DFT results

- reaction Ir(C2H4)2(acac)* + H* → Ir(C2H4)2* + Hacac* on Ir(211) precovered with 5.5 H per nm², 1.82 nm² cell, Hacac: acetylacetone (enol), acac: acetylacetonate: rev-vdW-DF2 (remark: this method missed its lab check on clean surfaces' barriers; the barrier may be too low, as DFT didn't follow the whole path; DFT didn't follow the whole path) activation energy E$_{a}$ (reference: reactants adsorbed separately) 0.80 eV